Relaxed structures from a DFT study of these cases:
- an O vacancy with added S near the interface of amorphous La2O3 on amorphous SiO2
- an O vacancy near the interface of amorphous La2O3 on amorphous SiO2

They can include metastable forms and reference structures, such as a clean host or a free molecule. Learned potentials proposed many of the starting structures, and made any amorphous part.

A periodic cell (La36O123SSi35, charge +5, net moment 1 μB), relaxed in HSE06:
195
Lattice="11 0 0 0 11 0 0 0 26.0342" pbc="T T T"
Si 1.333 3.819 0.069
O 4.493 5.817 0.081
O 5.802 8.079 0.144
O 0.896 8.141 0.238
La 1.313 0.668 0.386
O 7.375 10.868 0.57
O 2.815 3.517 0.728
La 10.174 6.467 0.654
O 9.915 0.409 0.834
La 8.759 2.877 0.75
O 3.018 10.25 0.944
O 0.218 3.146 1.072
La 2.628 6.922 1.092
O 5.803 3.334 1.809
O 8.986 4.859 2.065
La 7.253 8.81 2.151
O 5.375 10.362 2.274
O 0.809 5.894 2.377
O 9.499 8.114 2.438
O 1.252 0.36 2.848
O 8.624 2.096 3.025
La 3.591 3.696 2.967
O 2.929 7.864 3.217
La 3.232 10.262 3.225
La 10.045 0.047 3.29
La 6.327 1.224 3.251
La 7.079 5.114 3.348
La 10.704 3.947 3.505
O 3.877 1.677 3.819
La 0.394 7.495 3.944
O 7.804 10.387 3.905
O 6.708 7.387 3.971
O 4.934 5.011 4.349
O 1.901 3.842 4.596
O 10.688 1.753 4.963
O 10.564 5.625 5.163
La 4.352 7.236 5.165
O 7.714 4.122 5.326
O 10.44 9.343 5.26
La 1.942 1.658 5.423
La 8.015 8.797 5.644
O 6.233 1.508 5.67
O 2.709 10.498 5.849
La 8.558 1.787 5.907
O 1.933 7.424 5.896
La 5.557 3.836 6.397
La 1.743 5.22 6.615
O 5.709 8.634 6.556
La 1.115 9.35 6.863
O 4.142 5.703 7.041
La 9.106 5.381 7.075
O 7.965 10.759 7.186
La 5.695 10.865 7.412
O 1.988 2.81 7.58
O 8.33 7.577 7.689
O 9.239 3.016 7.772
O 6.87 4.909 7.977
O 0.152 5.675 8.195
O 5.394 2.207 8.403
La 6.18 7.109 8.535
O 2.765 8.788 8.826
O 0.196 10.776 8.774
La 10.981 2.166 9.113
La 8.904 9.887 9.316
La 3.421 2.851 9.382
La 7.481 3.157 9.433
O 6.42 9.4 9.388
S 3.192 7.567 9.601
O 8.916 1.354 10.195
O 8.816 5.006 10.382
La 10.932 5.898 10.435
O 1.002 3.773 10.513
O 2.235 1.314 10.569
O 10.72 8.522 10.702
La 1.47 10.12 10.689
O 5.957 6.736 11.045
O 3.184 7.974 11.063
O 3.939 3.976 11.493
O 6.464 2.926 11.589
O 8.343 9.888 11.595
La 6.222 8.985 11.699
La 8.21 1.152 12.417
Si 5.175 3.419 12.416
La 7.762 5.431 12.38
O 5.738 0.159 12.475
La 1.778 2.893 12.47
O 0.023 1.552 12.939
La 4.025 6.26 12.854
O 10.248 6.308 12.862
O 1.686 5.308 13.025
La 9.92 8.768 12.97
O 1.259 9.663 12.976
O 4.417 2.272 13.32
O 8.727 3.411 13.294
O 5.622 4.69 13.305
O 7.811 7.682 13.39
Si 4.836 0.716 13.675
O 3.392 10.987 13.842
Si 0.377 5.744 13.889
O 5.353 7.787 13.915
O 9.509 10.828 14.051
Si 2.03 10.205 14.29
Si 10.646 0.916 14.4
O 10.763 4.474 14.679
Si 6.789 7.869 14.663
Si 9.393 3.568 14.755
O 0.805 6.939 14.934
O 1.013 0.249 15.042
O 5.786 0.706 14.982
O 2.489 8.909 15.159
O 9.935 2.119 15.275
O 7.021 9.358 15.25
O 3.356 6.32 15.403
O 8.236 4.323 15.636
Si 2.14 7.439 15.728
O 7.165 6.742 15.766
Si 6.463 10.662 16.033
O 5.561 4.801 16.215
Si 7.135 5.249 16.417
Si 4.121 5.411 16.615
O 7.694 0.382 16.773
O 3.036 4.275 16.98
O 5.286 10.225 17.03
O 2.015 7.516 17.323
O 0.901 2.845 17.765
O 4.345 6.458 17.818
O 7.548 5.208 17.986
Si 8.207 1.175 18.08
O 9.813 1.343 18.124
O 7.504 2.631 18.151
Si 2.333 3.448 18.189
Si 3.219 7.461 18.43
O 3.369 2.282 18.596
Si 5.106 9.865 18.587
O 3.845 8.892 18.721
Si 10.679 2.54 18.793
O 9.691 3.83 18.947
Si 8.075 3.96 18.889
O 6.49 9.168 19.102
O 4.792 0.206 19.429
O 7.79 0.401 19.422
O 1.958 4.39 19.454
Si 3.681 1.291 19.831
O 2.677 6.859 19.793
Si 7.578 9.938 20.022
O 9.019 9.236 20.24
O 2.338 0.527 20.301
O 0.26 2.14 20.26
O 7.5 4.026 20.406
Si 2.427 5.465 20.543
O 4.254 2.208 21.049
Si 1.02 0.996 21.121
O 0.313 8.2 21.147
O 3.786 4.874 21.191
Si 10.222 9.375 21.327
O 10.977 10.789 21.306
O 6.824 10.131 21.436
O 1.381 5.862 21.726
Si 4.307 3.551 21.919
Si 7.36 3.786 21.977
Si 1.284 7.423 22.171
O 2.829 7.999 22.198
O 1.596 1.543 22.548
O 7.92 2.35 22.523
O 5.801 3.82 22.462
O 8.084 4.986 22.78
O 9.518 9.211 22.776
Si 6.278 10.02 22.893
O 4.728 9.599 23.13
O 3.448 3.333 23.305
Si 3.84 8.254 23.396
O 6.355 0.459 23.656
O 0.765 7.697 23.688
O 7.121 8.937 23.747
Si 2.417 2.135 23.795
O 4.86 7.074 23.805
Si 7.524 1.589 23.893
Si 8.689 8.611 23.976
Si 8.211 5.537 24.274
O 8.876 7.033 24.26
O 8.808 0.827 24.555
O 0.921 10.268 24.676
O 3.348 1.263 24.807
O 1.284 2.81 24.782
O 2.99 8.545 24.773
Si 1.297 8.753 24.827
O 6.976 2.584 25.035
O 6.733 5.722 24.991
O 9.111 4.709 25.286
Si 5.507 6.776 25.281
O 9.108 9.275 25.405
La 4.945 3.577 25.56
O 1.173 5.369 25.8
La 4.876 10.396 25.88
Si 8.803 10.817 25.859

A periodic cell (La36O123SSi35, charge +4), relaxed in HSE06:
195
Lattice="11 0 0 0 11 0 0 0 26.0342" pbc="T T T"
Si 1.334 3.807 0.078
O 4.484 5.803 0.069
O 5.797 8.064 0.142
O 0.9 8.132 0.232
La 1.315 0.655 0.394
O 7.371 10.851 0.554
O 2.813 3.492 0.737
La 10.178 6.457 0.676
O 9.911 0.401 0.833
La 8.763 2.869 0.766
O 3.021 10.239 0.943
O 0.218 3.134 1.076
La 2.63 6.917 1.104
O 5.798 3.306 1.791
O 8.991 4.845 2.068
La 7.261 8.794 2.17
O 5.375 10.352 2.276
O 0.817 5.892 2.384
O 9.5 8.089 2.42
O 1.249 0.336 2.825
O 8.62 2.087 3.021
La 3.583 3.676 2.987
O 2.947 7.862 3.206
La 3.231 10.259 3.241
La 10.052 0.039 3.31
La 6.336 1.211 3.272
La 7.093 5.104 3.373
La 10.705 3.943 3.535
O 3.872 1.66 3.834
O 7.814 10.369 3.888
O 6.72 7.367 3.968
La 0.402 7.493 3.974
O 4.945 4.988 4.332
O 1.898 3.825 4.606
O 10.692 1.753 4.952
O 10.56 5.622 5.172
La 4.363 7.224 5.162
O 7.731 4.117 5.338
O 10.459 9.327 5.269
La 1.939 1.644 5.463
O 6.254 1.505 5.658
La 8.033 8.792 5.677
O 2.715 10.488 5.839
La 8.572 1.78 5.938
O 1.957 7.396 5.865
La 5.568 3.818 6.41
O 5.705 8.642 6.53
La 1.761 5.214 6.64
La 1.174 9.306 6.93
O 4.157 5.678 7.008
La 9.11 5.394 7.121
O 7.976 10.749 7.18
La 5.7 10.843 7.439
O 2.004 2.8 7.583
O 8.335 7.583 7.684
O 9.257 3.002 7.782
O 6.865 4.904 7.986
O 0.165 5.696 8.187
O 5.406 2.204 8.397
La 6.109 7.098 8.547
O 0.204 10.773 8.768
O 2.584 8.696 8.882
La 10.983 2.13 9.159
La 8.918 9.862 9.332
La 3.426 2.837 9.398
La 7.502 3.167 9.442
O 6.413 9.431 9.354
S 3.262 7.516 9.705
O 8.916 1.354 10.205
O 8.896 4.979 10.346
La 0.036 5.917 10.428
O 1.049 3.757 10.507
O 2.261 1.292 10.58
O 10.685 8.536 10.713
La 1.551 10.037 10.674
O 6.094 6.717 10.998
O 3.485 8.214 11.15
O 3.94 3.995 11.493
O 6.456 2.944 11.585
La 6.134 8.994 11.648
O 8.297 9.901 11.59
La 7.785 5.467 12.315
La 8.174 1.151 12.413
Si 5.183 3.462 12.422
O 5.721 0.179 12.488
La 1.803 2.877 12.47
La 3.986 6.305 12.779
O 10.254 6.333 12.839
La 9.891 8.793 12.944
O 0.019 1.6 12.961
O 1.673 5.309 13.021
O 1.235 9.68 12.983
O 4.431 2.312 13.339
O 8.698 3.416 13.297
O 5.625 4.751 13.279
O 7.803 7.681 13.394
Si 4.818 0.745 13.681
O 3.359 0.042 13.852
Si 0.364 5.76 13.877
O 5.331 7.787 13.892
O 9.488 10.863 14.045
Si 2.007 10.229 14.287
Si 10.627 0.945 14.403
Si 6.764 7.867 14.642
Si 9.37 3.585 14.748
O 10.728 4.51 14.681
O 0.802 6.955 14.922
O 5.759 0.715 14.998
O 0.985 0.263 15.052
O 2.482 8.937 15.16
O 6.991 9.357 15.242
O 9.92 2.145 15.29
O 3.345 6.335 15.389
O 8.218 4.332 15.646
Si 2.135 7.459 15.71
O 7.125 6.755 15.773
Si 6.444 10.659 16.027
O 5.54 4.794 16.21
Si 7.111 5.257 16.408
Si 4.104 5.42 16.592
O 7.678 0.373 16.774
O 3.016 4.286 16.971
O 5.275 10.22 17.037
O 2.01 7.532 17.31
O 0.893 2.844 17.764
O 4.332 6.459 17.804
O 7.52 5.209 17.984
Si 8.194 1.173 18.073
O 9.8 1.341 18.123
O 7.49 2.627 18.149
Si 2.327 3.448 18.178
Si 3.209 7.462 18.417
O 3.364 2.279 18.576
Si 5.098 9.862 18.592
O 3.839 8.887 18.733
Si 10.665 2.542 18.786
O 9.679 3.833 18.931
Si 8.06 3.962 18.878
O 6.483 9.167 19.11
O 4.781 0.205 19.432
O 7.782 0.401 19.42
O 1.96 4.377 19.456
Si 3.671 1.296 19.82
O 2.661 6.853 19.776
Si 7.576 9.939 20.023
O 9.02 9.238 20.232
O 2.323 0.54 20.29
O 0.24 2.144 20.258
O 7.502 4.024 20.402
Si 2.423 5.463 20.536
O 4.242 2.219 21.033
Si 1.009 1.004 21.119
O 0.319 8.207 21.139
O 3.783 4.883 21.192
Si 10.221 9.375 21.323
O 10.971 10.793 21.304
O 6.832 10.13 21.439
O 1.373 5.862 21.715
Si 4.301 3.554 21.917
Si 7.359 3.78 21.974
Si 1.286 7.423 22.165
O 2.834 7.988 22.189
O 5.799 3.814 22.449
O 1.59 1.547 22.543
O 7.919 2.342 22.516
O 8.084 4.977 22.781
O 9.514 9.199 22.767
Si 6.279 10.021 22.896
O 4.729 9.592 23.116
O 3.442 3.332 23.297
Si 3.845 8.247 23.39
O 6.35 0.461 23.652
O 0.766 7.694 23.679
Si 2.416 2.133 23.796
O 4.866 7.069 23.798
O 7.123 8.941 23.751
Si 7.527 1.584 23.892
Si 8.69 8.605 23.975
Si 8.211 5.528 24.278
O 8.871 7.027 24.253
O 8.809 0.811 24.544
O 0.925 10.261 24.668
O 3.349 1.258 24.799
O 1.282 2.805 24.783
O 2.992 8.537 24.763
Si 1.3 8.746 24.824
O 6.987 2.583 25.029
O 6.731 5.712 24.989
O 9.114 4.703 25.287
Si 5.503 6.762 25.279
O 9.12 9.268 25.398
La 4.949 3.555 25.591
O 1.181 5.356 25.806
La 4.886 10.38 25.902
Si 8.804 10.808 25.856

A periodic cell (La36O123SSi35, charge +4), relaxed in HSE06:
195
Lattice="11 0 0 0 11 0 0 0 26.0342" pbc="T T T"
Si 1.319 3.808 0.083
O 4.48 5.807 0.072
O 5.81 8.06 0.149
O 0.902 8.123 0.229
La 1.317 0.646 0.396
O 7.372 10.831 0.561
O 2.803 3.514 0.739
La 10.167 6.468 0.697
O 9.914 0.393 0.828
La 8.763 2.858 0.76
O 3.027 10.234 0.944
O 0.213 3.126 1.085
La 2.614 6.896 1.117
O 5.772 3.306 1.802
O 8.974 4.854 2.075
La 7.252 8.784 2.205
O 5.38 10.33 2.292
O 0.788 5.904 2.396
O 9.526 8.162 2.469
O 1.238 0.323 2.834
O 8.597 2.067 2.986
La 3.558 3.655 2.993
O 2.933 7.83 3.234
La 3.224 10.234 3.247
La 10.035 0.007 3.294
La 6.322 1.197 3.293
La 7.064 5.064 3.37
La 10.67 3.93 3.545
O 3.85 1.642 3.832
O 7.81 10.364 3.936
O 6.709 7.335 3.975
La 0.408 7.491 4.017
O 4.925 4.952 4.351
O 1.867 3.802 4.61
O 10.647 1.74 4.943
O 10.554 5.609 5.179
La 4.36 7.172 5.186
O 7.714 4.064 5.327
La 1.893 1.613 5.439
O 10.489 9.313 5.351
O 6.224 1.47 5.671
La 8.034 8.768 5.718
O 2.678 10.454 5.766
O 1.973 7.376 5.939
La 8.532 1.691 5.966
La 5.547 3.749 6.41
O 5.704 8.561 6.574
La 1.748 5.17 6.658
O 4.132 5.601 7.029
La 1.224 9.303 6.971
La 9.085 5.322 7.089
O 7.94 10.686 7.216
La 5.617 10.724 7.538
O 1.986 2.753 7.589
O 8.316 7.492 7.68
O 9.219 2.95 7.794
O 6.844 4.836 7.988
O 0.13 5.602 8.198
O 5.394 2.135 8.44
La 6.139 7.029 8.573
O 3.295 9.542 8.772
O 0.199 10.755 8.772
La 10.973 2.132 9.16
La 3.417 2.771 9.398
S 3.32 8.063 9.39
O 6.478 9.361 9.386
La 8.928 9.869 9.354
La 7.469 3.122 9.458
O 8.916 1.342 10.229
O 8.806 5.003 10.376
La 10.931 5.917 10.423
O 0.981 3.774 10.52
O 2.189 1.312 10.624
O 10.678 8.517 10.711
La 1.557 10.055 10.667
O 3.455 8.314 10.982
O 5.971 6.702 11.052
O 3.925 3.981 11.46
O 6.451 2.956 11.62
O 8.311 9.911 11.62
La 6.156 9.015 11.664
La 8.191 1.156 12.445
Si 5.149 3.461 12.422
La 7.744 5.444 12.369
O 5.717 0.192 12.476
La 1.753 2.92 12.475
La 4.015 6.351 12.646
O 1.665 5.377 12.94
O 10.212 6.329 12.857
O 10.996 1.597 12.975
La 9.898 8.791 12.959
O 1.241 9.689 12.978
O 4.397 2.309 13.331
O 8.707 3.419 13.308
O 5.566 4.756 13.283
O 7.786 7.693 13.385
Si 4.816 0.751 13.676
Si 0.372 5.771 13.845
O 3.378 0.02 13.865
O 5.317 7.8 13.874
O 9.494 10.852 14.08
Si 2.016 10.223 14.289
Si 10.633 0.94 14.423
O 10.795 4.47 14.624
Si 6.746 7.88 14.634
Si 9.404 3.591 14.748
O 0.802 6.946 14.912
O 5.78 0.739 14.98
O 1 0.263 15.057
O 2.482 8.922 15.15
O 6.974 9.37 15.234
O 9.928 2.149 15.306
O 3.354 6.316 15.362
O 8.271 4.383 15.635
Si 2.149 7.437 15.69
O 7.118 6.769 15.764
Si 6.45 10.682 16.019
O 5.568 4.785 16.197
Si 7.13 5.271 16.403
Si 4.121 5.408 16.56
O 7.695 0.385 16.762
O 3.041 4.266 16.95
O 5.282 10.266 17.035
O 2.02 7.507 17.291
O 0.904 2.844 17.76
O 4.347 6.447 17.776
O 7.536 5.217 17.979
Si 8.204 1.181 18.068
O 9.811 1.345 18.129
O 7.505 2.638 18.139
Si 2.344 3.447 18.165
Si 3.227 7.451 18.391
O 3.371 2.273 18.578
Si 5.102 9.871 18.582
O 3.851 8.883 18.689
Si 10.678 2.549 18.785
O 9.692 3.842 18.925
Si 8.072 3.969 18.875
O 6.487 9.174 19.098
O 4.774 0.195 19.446
O 7.78 0.409 19.411
O 1.977 4.39 19.432
Si 3.669 1.292 19.826
O 2.694 6.859 19.764
Si 7.577 9.946 20.016
O 9.023 9.248 20.227
O 2.318 0.539 20.294
O 0.249 2.158 20.26
O 7.516 4.024 20.401
Si 2.435 5.47 20.52
O 4.236 2.215 21.039
Si 1.008 1.012 21.123
O 0.328 8.223 21.133
O 3.784 4.881 21.19
Si 10.222 9.384 21.32
O 10.962 10.807 21.308
O 6.832 10.132 21.434
O 1.375 5.872 21.69
Si 4.3 3.554 21.918
Si 7.362 3.777 21.973
Si 1.292 7.429 22.154
O 2.842 7.986 22.186
O 5.801 3.814 22.441
O 1.59 1.552 22.549
O 7.918 2.338 22.518
O 8.086 4.969 22.788
O 9.516 9.196 22.762
Si 6.279 10.02 22.891
O 4.731 9.59 23.114
O 3.442 3.336 23.301
Si 3.849 8.244 23.39
O 6.346 0.459 23.65
O 0.772 7.692 23.67
O 7.126 8.942 23.746
Si 2.414 2.139 23.802
O 4.873 7.069 23.801
Si 7.522 1.582 23.893
Si 8.692 8.601 23.97
O 8.87 7.023 24.248
Si 8.212 5.525 24.283
O 8.8 0.806 24.549
O 0.931 10.254 24.671
O 3.346 1.267 24.809
O 1.277 2.809 24.787
O 2.996 8.531 24.762
Si 1.305 8.738 24.822
O 6.98 2.579 25.032
O 6.731 5.707 24.994
O 9.116 4.708 25.298
Si 5.505 6.761 25.284
O 9.126 9.26 25.393
La 4.942 3.556 25.599
O 1.152 5.358 25.818
La 4.896 10.368 25.908
Si 8.802 10.796 25.857

A periodic cell (La36O123SSi35, charge +3, net moment 1 μB), relaxed in HSE06:
195
Lattice="11 0 0 0 11 0 0 0 26.0342" pbc="T T T"
Si 1.301 3.829 0.085
O 4.46 5.831 0.064
O 5.808 8.076 0.139
O 0.896 8.144 0.223
La 1.293 0.66 0.406
O 7.356 10.857 0.555
O 2.788 3.539 0.733
La 10.147 6.504 0.73
O 9.899 0.407 0.828
La 8.764 2.884 0.767
O 2.998 10.24 0.921
O 0.202 3.142 1.088
La 2.587 6.904 1.138
O 5.749 3.328 1.773
O 8.951 4.881 2.078
La 7.23 8.806 2.225
O 5.355 10.336 2.257
O 0.755 5.95 2.408
O 9.498 8.18 2.454
O 1.211 0.326 2.818
O 8.585 2.102 2.965
La 3.529 3.67 2.994
La 6.314 1.239 3.238
O 2.919 7.842 3.234
La 3.214 10.247 3.234
La 10.018 0.005 3.32
La 7.047 5.112 3.386
La 10.616 3.952 3.583
O 3.808 1.651 3.785
O 7.78 10.391 3.935
O 6.66 7.372 3.979
La 0.384 7.531 4.071
O 4.9 4.967 4.345
O 1.833 3.798 4.592
O 10.609 1.762 4.934
O 10.568 5.629 5.211
La 4.335 7.183 5.189
O 7.749 4.196 5.332
O 10.455 9.35 5.335
La 1.858 1.613 5.418
O 6.263 1.665 5.508
O 2.702 10.461 5.674
La 7.979 8.826 5.775
O 1.976 7.379 5.943
La 8.491 1.66 5.995
La 5.557 3.773 6.4
La 1.732 5.163 6.645
O 5.644 8.539 6.617
O 4.117 5.611 7.042
La 1.37 9.332 7.03
La 9.067 5.354 7.13
O 7.857 10.686 7.239
O 1.959 2.748 7.557
O 8.276 7.52 7.715
La 5.394 10.584 7.736
O 9.205 2.95 7.792
O 6.83 4.844 8.016
O 0.144 5.606 8.19
O 5.377 2.138 8.41
La 6.051 6.993 8.6
O 3.186 9.82 8.652
O 0.169 10.769 8.744
La 10.958 2.122 9.158
La 8.947 9.83 9.316
La 3.4 2.797 9.367
La 7.458 3.092 9.44
O 6.402 9.32 9.419
S 3.187 7.552 9.711
O 8.92 1.336 10.217
O 8.868 4.956 10.358
La 0.021 5.916 10.41
O 1.051 3.753 10.495
La 1.706 10.027 10.547
O 2.242 1.313 10.631
O 10.709 8.476 10.652
O 6.042 6.665 11.064
O 3.499 8.262 11.151
O 3.977 3.943 11.467
O 6.495 2.904 11.614
O 8.341 9.882 11.58
La 6.182 8.97 11.698
La 7.806 5.429 12.329
La 8.229 1.133 12.419
Si 5.204 3.425 12.422
O 5.765 0.164 12.482
La 1.803 2.862 12.451
La 4.045 6.284 12.646
O 10.268 6.306 12.832
La 9.972 8.78 12.878
O 1.288 9.695 12.923
O 10.988 1.613 12.96
O 1.698 5.3 12.986
O 4.449 2.285 13.343
O 8.711 3.4 13.324
O 5.636 4.717 13.279
O 7.849 7.683 13.392
Si 4.86 0.726 13.675
O 3.422 0 13.857
Si 0.394 5.735 13.852
O 5.372 7.748 13.884
O 9.531 10.821 14.056
Si 2.044 10.211 14.242
Si 10.654 0.924 14.398
Si 6.802 7.844 14.634
O 10.771 4.48 14.667
Si 9.409 3.561 14.761
O 0.825 6.929 14.901
O 1.037 0.261 15.014
O 5.814 0.709 14.986
O 2.495 8.915 15.125
O 9.951 2.118 15.307
O 7 9.331 15.261
O 3.373 6.312 15.365
O 8.27 4.31 15.679
Si 2.165 7.434 15.672
O 7.173 6.733 15.766
Si 6.481 10.654 16.023
O 5.575 4.779 16.206
Si 7.145 5.241 16.407
Si 4.132 5.409 16.563
O 7.725 0.366 16.762
O 3.051 4.269 16.959
O 5.311 10.263 17.05
O 2.031 7.513 17.275
O 0.907 2.848 17.761
O 4.355 6.449 17.781
O 7.533 5.207 17.992
Si 8.218 1.171 18.066
O 9.823 1.341 18.14
O 7.512 2.625 18.148
Si 2.345 3.451 18.167
Si 3.229 7.455 18.381
O 3.366 2.273 18.585
Si 5.106 9.87 18.591
O 3.85 8.888 18.686
Si 10.684 2.551 18.789
O 9.694 3.839 18.934
Si 8.073 3.96 18.882
O 6.48 9.165 19.127
O 7.785 0.399 19.405
O 1.973 4.396 19.432
O 4.773 0.196 19.452
Si 3.668 1.294 19.833
O 2.687 6.865 19.753
Si 7.578 9.946 20.026
O 9.021 9.244 20.234
O 2.32 0.539 20.305
O 0.259 2.164 20.264
O 7.516 4.021 20.407
Si 2.434 5.48 20.516
O 4.235 2.222 21.041
Si 1.008 1.016 21.132
O 0.327 8.231 21.132
O 3.785 4.889 21.179
Si 10.22 9.389 21.328
O 10.956 10.815 21.306
O 6.845 10.164 21.443
O 1.374 5.88 21.685
Si 4.293 3.564 21.918
Si 7.357 3.785 21.98
Si 1.292 7.437 22.155
O 2.842 7.992 22.174
O 5.794 3.824 22.439
O 7.912 2.346 22.519
O 1.582 1.561 22.555
O 8.079 4.979 22.791
O 9.514 9.205 22.767
Si 6.271 10.045 22.892
O 4.724 9.605 23.085
O 3.423 3.356 23.291
Si 3.846 8.261 23.38
O 6.327 0.483 23.649
O 0.774 7.704 23.667
O 7.118 8.969 23.746
Si 2.402 2.159 23.809
O 4.871 7.089 23.793
Si 7.512 1.595 23.899
Si 8.681 8.619 23.976
O 8.852 7.042 24.238
Si 8.202 5.542 24.288
O 8.788 0.808 24.541
O 2.993 8.555 24.747
O 0.921 10.271 24.658
O 3.337 1.292 24.81
O 1.261 2.833 24.783
Si 1.302 8.758 24.82
O 6.978 2.601 25.029
O 6.716 5.72 24.99
O 9.109 4.733 25.301
Si 5.492 6.778 25.282
O 9.113 9.275 25.398
La 4.934 3.575 25.614
O 1.13 5.378 25.823
La 4.878 10.376 25.914
Si 8.787 10.812 25.862

A periodic cell (La36O123SSi35, charge +2), relaxed in HSE06:
195
Lattice="11 0 0 0 11 0 0 0 26.0342" pbc="T T T"
O 4.473 5.768 0.048
Si 1.318 3.781 0.095
O 5.794 8.028 0.127
O 0.901 8.084 0.224
La 1.274 0.623 0.373
O 7.338 10.824 0.525
La 10.164 6.407 0.727
O 9.877 0.369 0.835
La 8.751 2.838 0.795
O 2.79 3.477 0.771
O 3 10.234 0.904
O 0.194 3.095 1.065
La 2.61 6.846 1.128
O 5.778 3.239 1.774
O 8.973 4.792 2.083
La 7.257 8.761 2.203
O 5.347 10.298 2.271
O 0.814 5.829 2.402
O 9.484 7.988 2.407
O 1.198 0.315 2.73
O 8.644 2.05 3.017
La 3.535 3.604 3.052
O 2.886 7.83 3.191
La 3.176 10.243 3.229
La 6.337 1.179 3.291
La 10.051 0.037 3.367
La 7.081 5.104 3.412
La 10.669 3.882 3.614
O 3.816 1.585 3.874
O 7.82 10.327 3.858
La 0.41 7.429 4.02
O 6.67 7.358 3.968
O 4.92 4.948 4.301
O 1.875 3.752 4.668
O 10.681 1.705 5.009
O 10.569 5.575 5.177
La 4.346 7.204 5.168
O 7.765 4.176 5.343
O 10.463 9.249 5.325
O 6.301 1.591 5.536
La 1.932 1.597 5.593
O 2.542 10.364 5.656
La 7.962 8.826 5.77
O 1.971 7.323 5.9
La 8.542 1.733 6.07
La 5.603 3.804 6.448
O 5.64 8.585 6.583
La 1.828 5.149 6.751
La 1.15 9.234 6.947
O 4.203 5.696 6.976
La 9.123 5.418 7.137
O 8.021 10.717 7.207
O 2.119 2.78 7.64
O 8.315 7.563 7.67
La 5.553 10.724 7.703
O 9.29 3.05 7.814
O 6.878 4.929 7.986
O 0.204 5.785 8.18
O 5.679 2.217 8.334
La 6.022 7.04 8.584
O 0.264 10.717 8.675
O 3.638 0.011 8.969
La 0.008 2.118 9.243
La 8.979 9.844 9.344
La 3.589 2.226 9.409
O 6.499 9.329 9.382
La 7.549 3.229 9.482
S 3.103 7.457 9.779
O 8.947 1.366 10.209
O 8.802 5.149 10.359
La 0.012 6.026 10.435
La 1.821 10.068 10.523
O 0.698 3.806 10.638
O 10.675 8.551 10.663
O 1.893 1.342 10.786
O 6.028 6.714 11.021
O 3.574 8.388 11.121
O 3.892 3.826 11.402
O 6.431 2.871 11.573
O 8.318 9.948 11.593
La 6.134 9.036 11.653
La 7.753 5.523 12.338
La 8.215 1.181 12.411
Si 5.14 3.419 12.375
La 3.996 6.317 12.441
O 5.719 0.191 12.516
La 1.661 2.96 12.46
O 1.658 5.431 12.945
O 10.215 6.394 12.866
La 9.947 8.857 12.877
O 1.281 9.762 12.892
O 10.852 1.653 13.001
O 5.567 4.754 13.168
O 8.644 3.455 13.319
O 4.439 2.323 13.39
O 7.81 7.751 13.381
Si 4.83 0.768 13.712
Si 0.36 5.802 13.843
O 5.322 7.756 13.82
O 3.395 0.043 13.916
O 9.453 10.845 14.126
Si 2.005 10.257 14.237
Si 10.577 0.955 14.435
O 10.772 4.481 14.594
Si 6.73 7.873 14.596
Si 9.381 3.601 14.736
O 0.978 0.289 15.016
O 5.789 0.747 15.024
O 0.78 6.939 14.955
O 2.433 8.944 15.113
O 9.888 2.168 15.342
O 6.916 9.339 15.27
O 3.344 6.337 15.37
O 8.275 4.38 15.672
O 7.113 6.761 15.737
Si 2.144 7.461 15.669
Si 6.434 10.664 16.036
O 5.555 4.787 16.186
Si 7.118 5.275 16.387
Si 4.11 5.421 16.537
O 7.688 0.334 16.804
O 3.038 4.27 16.947
O 5.254 10.278 17.061
O 2.035 7.562 17.279
O 0.907 2.83 17.759
O 4.341 6.44 17.778
O 7.509 5.214 17.978
Si 8.203 1.167 18.076
O 9.81 1.331 18.137
O 7.503 2.624 18.133
Si 2.351 3.434 18.148
Si 3.225 7.453 18.38
O 3.376 2.252 18.552
Si 5.104 9.868 18.6
O 3.872 8.863 18.742
Si 10.674 2.543 18.777
O 9.688 3.839 18.903
Si 8.066 3.965 18.855
O 6.505 9.185 19.095
O 7.791 0.424 19.445
O 1.99 4.355 19.436
O 4.774 0.186 19.478
O 2.657 6.845 19.736
Si 3.664 1.292 19.818
Si 7.588 9.951 20.023
O 9.035 9.249 20.224
O 2.307 0.545 20.28
O 0.234 2.155 20.26
O 7.529 4.011 20.39
Si 2.433 5.461 20.505
O 4.218 2.233 21.02
Si 1.003 1.014 21.123
O 0.329 8.214 21.133
O 3.792 4.9 21.178
Si 10.226 9.376 21.328
O 10.966 10.8 21.315
O 6.84 10.109 21.439
O 1.364 5.851 21.67
Si 4.297 3.567 21.908
Si 7.367 3.76 21.962
Si 1.289 7.405 22.15
O 2.841 7.957 22.172
O 5.804 3.81 22.411
O 1.591 1.554 22.541
O 7.911 2.316 22.502
O 8.095 4.948 22.777
O 9.511 9.176 22.761
Si 6.275 9.999 22.893
O 4.726 9.562 23.088
O 3.43 3.351 23.278
Si 3.846 8.218 23.38
O 6.341 0.442 23.636
O 0.771 7.649 23.664
O 7.121 8.916 23.738
Si 2.423 2.144 23.796
O 4.87 7.041 23.779
Si 7.519 1.564 23.886
Si 8.687 8.578 23.974
O 8.87 7 24.233
Si 8.212 5.501 24.28
O 8.797 0.776 24.527
O 0.914 10.207 24.639
O 2.991 8.501 24.746
O 3.365 1.273 24.783
O 1.285 2.799 24.781
Si 1.301 8.698 24.822
O 6.982 2.568 25.012
O 6.73 5.687 24.975
O 9.108 4.676 25.289
Si 5.495 6.727 25.267
O 9.11 9.245 25.391
La 4.938 3.501 25.655
O 1.166 5.326 25.807
La 4.887 10.34 25.931
Si 8.779 10.782 25.852
